mTASK gives an atomically thin sheet of rhombohedral HfS$_{2}$ (hafnium disulfide) (R-3m, No. 166) (layer count 3) an electron band mass of 0.45 mₑ. rVV10 gives tellurium at the iodine position (Te$_{I}$) (site 3 of 3) in triclinic W$_{2}$O$_{3}$I$_{4}$ (P-1, No. 2) (on 1 of 16 sublattice sites) (remark: doubtful: the moment doesn't fit the electron count, so bands are partly filled on this k-mesh) a theoretical highest occupied to lowest unoccupied eigenvalue gap of 0.000 eV. r2SCAN+SOC gives the (11-20) surface of MgYPt2Si2 (P-3m1) (6.3 Å film) a work function Φ of 4.3 eV. r2SCAN+rVV10 predicts that orthorhombic Cs$_{2}$CuMnI$_{5}$Cl (Fmm2, No. 42) (remark: doubtful) has a theoretical electronic band gap of 0.3 eV. DFT-r2SCAN gives a (10-10)-oriented surface of hexagonal hafnium molybdenum nitride HfMo$_{2}$N$_{3}$ (P6$_{3}$22, No. 182) (8.7 Å slab) an average distance from each atom to its closest neighbor of 2.108 Å, a film thickness (nucleus to nucleus) of 7.310 Å and a shortest nearest-neighbor distance of 2.028 Å. DFT-PBEsol predicts that a neutral titanium antisite on the chromium site (Ti$_{Cr}$) in tetragonal titanium chromium nitride TiCrN (P4/nmm, No. 129) (24-atom supercell, elemental reference states) has a defect formation energy of -0.1 eV. SevenNet-0 (machine-learned potential) gives a (110)-oriented surface of cubic Y$_{2}$CuGa intermetallic (Fm-3m, No. 225) (7.4 Å slab) an E$_{surf}$ of 0.8 J/m^2. DFT-r2SCAN predicts that sulfur at the bromine position (S$_{Br}$) in tetragonal Sr$_{3}$AsClBr$_{2}$ (P4/mmm, No. 123) (on 1 of 8 sublattice sites) has a ΔE$_{sub}$ of 1.6 eV. HISS gives a (110)-oriented surface of monoclinic ordered NaCl$_{0.8}$Br$_{0.2}$ (C2/m, No. 12) (7.6 Å slab) a theoretical minimum vertical band gap of 6.135 eV. r2SCAN+D3(BJ) predicts that tetragonal Rb$_{2}$AsOF$_{5}$ (I4mm, No. 107) has a cell volume per atom of 17 Å^3/atom. DFT (LDA) predicts that hexagonal cerium nickel arsenide CeNiAs (P-6m2, No. 187) has an electronic density of states near the Fermi level (within about 0.4 eV) of 2.683 states/eV per atom, a spin polarisation in the vicinity of the Fermi level of 22.90 % and a largest local magnetic moment (spin contribution) of 0.260 μ_B. SevenNet-0 (machine-learned potential) gives a neutral antimony monovacancy (V$_{Sb}$) in a sheet of MgSb$_{2}$F$_{8}$ (33-atom supercell, elemental reference states) a defect formation energy of 5.3 eV. DFT-r2SCAN predicts that the (11-20) surface of Al2B2P3As (P3m1) (7.0 Å film) has an electron affinity of 4.1 eV. DFT-r2SCAN gives a neutral strontium monovacancy (V$_{Sr}$) in tetragonal SrTiPd$_{6}$ intermetallic (P4/mmm, No. 123) (32-atom supercell, elemental reference states) a defect formation energy of 3.1 eV. vdW-DF3-opt1 predicts that tetragonal barium calcium antimonide BaCaSb (P4/nmm, No. 129) has a theoretical electronic band gap of 0.0 eV. DFT-HSE06 predicts that PtAu4Cu5 (P4/mmm) (remark: doubtful: it includes the strain energy of another functional's geometry) has a formation energy per atom of -0.1 eV/atom. DFT (LDA) predicts that gallium at the cadmium position (Ga$_{Cd}$) in stannite Cu$_{2}$CdSnTe$_{4}$ (on 1 of 4 sublattice sites) (remark: doubtful: it includes the strain energy of another functional's geometry) has a ΔE$_{sub}$ of 0.2 eV. SOGGA predicts that a neutral barium monovacancy (V$_{Ba}$) (site 1 of 2) in trigonal barium iron tin oxide Ba$_{3}$FeSn$_{2}$O$_{9}$ (P-3m1, No. 164) (30 atoms per supercell) has an electronic density of states near the Fermi level (within about 0.4 eV) of 0.319 states/eV per atom, a spin polarisation in the vicinity of the Fermi level of -2.56 %, a total magnetic moment per cell of 6.612 μ_B and a largest local magnetic moment (spin contribution) of 2.476 μ_B. HSE12s gives orthorhombic ordered Ta$_{0.25}$Nb$_{0.75}$Au$_{2}$ (Immm, No. 71) an electronic density of states near the Fermi level (within about 0.4 eV) of 0.239 states/eV per atom and a formation energy referenced to the P6/mmm phases of NbAu$_{2}$ and TaAu$_{2}$ of -3.408 meV/atom. HSE03 gives tetragonal titanium nitride Ti$_{4}$N$_{5}$ (I4/m, No. 87) an electronic density of states near the Fermi level (within about 0.4 eV) of 0.208 states/eV per atom. DFT-r2SCAN gives sulfur at the oxygen position (S$_{O}$) (site 4 of 4) in monoclinic lanthanum bismuth oxide LaBiO$_{4}$ (P2$_{1}$/c, No. 14) (on 1 of 16 sublattice sites) a ΔE$_{sub}$ of 2.3 eV. DFT-PBEsol predicts that orthorhombic ordered Mg$_{0.4}$Cd$_{0.4}$Hg$_{0.2}$Te (Imm2, No. 44) has a lowest optical-branch frequency at the BZ center (negative for an imaginary mode) of 22.55 1/cm. DFT-r2SCAN gives monoclinic La$_{2}$AgP$_{2}$O (C2/m, No. 12) a formation energy per atom of -1.9 eV/atom. DFT-HSE06 predicts that a neutral carbon interstitial defect (C$_{i}$) in orthorhombic Y$_{3}$Co$_{2}$Al$_{9}$ intermetallic (Immm, No. 71) (28-atom supercell, elemental reference states) (remark: doubtful: it includes the strain energy of another functional's geometry) has a defect formation energy of 0.3 eV.